Simulation summary

| Compound | Symmetry | System | Functional | Remark | Result |
|---|---|---|---|---|---|
| HfTeH2 | R3m | - | PET-OMAD-S (machine-learned potential) | - | incompressibility 91 GPa |
| TiRhBi | F-43m | - | vdW-DF3-opt2 | - | average volume per atom 20 A^3/atom |
| orthorhombic BAl3P3Sb | Pmm2, orthorhombic | - | GGA-PBEsol | without LO-TO splitting | ω_max(Γ) 531 cm^-1 |
| orthorhombic AlHf2N3 | Immm, orthorhombic | on the lattice of Hf2ZrN3 | LDA | - | N(E) within ~0.2 eV of E_F 0.280 states/eV per atom |
| monoclinic Ga2SSe2 | Cc, monoclinic | - | PET-OMAD-S+D3(BJ) (machine-learned potential) | - | polycrystalline shear modulus in the Voigt-Reuss-Hill approximation 26.51 GPa; Young's modulus E in the Hill approximation 64.98 GPa; Hill-averaged Poisson ratio 0.226; longitudinal sound velocity v_l (polycrystalline) 3.905 km s⁻¹; shear sound speed (polycrystalline) 2.325 km s⁻¹; θ_D from the mean sound velocity 272.2 K |
| MgCuZn3O5 | Imm2 | - | r²SCAN | - | N(E) within ~0.2 eV of E_F 0.216 states/eV per atom; spin polarization near E_F -99.55 %; maximum site-projected spin moment 0.635 μB |
| tetragonal Cu3AuNi2 | P4/mmm, tetragonal | - | optB86b-vdW+SOC | - | N(E) within ~0.2 eV of E_F 0.664 states/eV per atom |
| rhombohedral ordered Ge0.25Si0.75 | R3m, rhombohedral | - | GGA-PBEsol | - | calculated smallest direct gap 1.074 eV |